First-principles data

[DFT-PBE] P1 W1 in P-6m2, no. 187, neutral phosphorus self-interstitial, cell size N_atoms = 36: density of states within about 0.4 eV of the Fermi energy = 0.407 states/eV per atom
[SCAN] face-centered cubic Pb (remark: doubtful): density of states within about 0.4 eV of the Fermi energy = 0.481 states/eV per atom
[DFT-PBEsol] Co1 Ru2 Sn1 in Fm-3m, no. 225: density of states within about 0.4 eV of the Fermi energy = 1.352 states/eV per atom, spin polarisation of the electronic states near the Fermi level = -23.72 %, maximum local spin moment = 1.903 Bohr magnetons
[DFT-r2SCAN] Al4P3Sb in R3m, Zn substituting for Al (site 4 of 4), 1 in 16: density of states within about 0.4 eV of the Fermi energy = 0.069 states/eV per atom
[SCAN] VO2(R): density of states within about 0.4 eV of the Fermi energy = 0.442 states/eV per atom, spin polarisation of the electronic states near the Fermi level = 98.99 %, maximum local spin moment = 1.111 Bohr magnetons
[DFT (LDA)] C1 N2 Ta3 in Amm2, no. 38, substitutional bismuth impurity at the tantalum site (3-fold site), with 16.7% bismuth: density of states within about 0.4 eV of the Fermi energy = 0.336 states/eV per atom
[GFN1-xTB (tight binding)] Mo1 Nb1 Se4 in P-6m2, no. 187, substitutional antimony impurity at the selenium site (next to 3 Mo), with 6.25% antimony: density of states within about 0.4 eV of the Fermi energy = 0.658 states/eV per atom
[DFT-PBE] C1 Ge1 Si2 in P-4m2, no. 115: density of states within about 0.4 eV of the Fermi energy = 0.193 states/eV per atom, highest phonon frequency at q = 0 for the cell used in the calculation = 600.2 cm^-1
[DFT-r2SCAN] Se8 Sn1 Ta1 Ti2 in P2/m, no. 10, neutral vacant selenium site (site 3 of 4), cell size N_atoms = 24: density of states within about 0.4 eV of the Fermi energy = 0.486 states/eV per atom
[rev-vdW-DF2] Mo1 Nb1 Se3 Te1 in P3m1, no. 156, substitutional iron impurity at the niobium site, 1-in-4 replacement: density of states within about 0.4 eV of the Fermi energy = 0.285 states/eV per atom
[DFT-PBEsol] Al4 Cu1 Pt1 in I422, no. 97, substitutional silicon impurity at the aluminum site, 1-in-16 replacement: density of states within about 0.4 eV of the Fermi energy = 0.348 states/eV per atom
[DFT-PBEsol] La1 Pd5 in P6/mmm, no. 191, neutral vacant palladium site (6-fold site), cell size N_atoms = 36: density of states within about 0.4 eV of the Fermi energy = 0.708 states/eV per atom
[DFT-r2SCAN] CoNi3Si8 in Pm-3m, Au substituting for Ni, 1 in 6: density of states within about 0.4 eV of the Fermi energy = 0.222 states/eV per atom
[DFT-PBEsol] Hf5Zr in P-6m2, W substituting for Hf (site 2 of 3), 1 in 20: density of states within about 0.4 eV of the Fermi energy = 1.020 states/eV per atom
[DFT-PBE] Al1 Cu1 O4 Sn1 in Imma, no. 74, neutral copper self-interstitial, cell size N_atoms = 28 (remark: doubtful): density of states within about 0.4 eV of the Fermi energy = 0.207 states/eV per atom, spin polarisation of the electronic states near the Fermi level = -47.27 %
[DFT-PBE] LaSn2Pb in P4/mmm: density of states within about 0.4 eV of the Fermi energy = 0.578 states/eV per atom, isotropic shear modulus μ (Hill approximation) = 24.58 GPa, Young's modulus (Voigt–Reuss–Hill average) = 63.63 GPa, highest phonon frequency at q = 0 for the cell used in the calculation = 129.2 cm^-1, excess enthalpy over a mechanical mixture of Pm-3m LaPb3 and Pm-3m LaSn3 = 6.314 meV/atom, polycrystalline Poisson's ratio ν (Hill average) = 0.295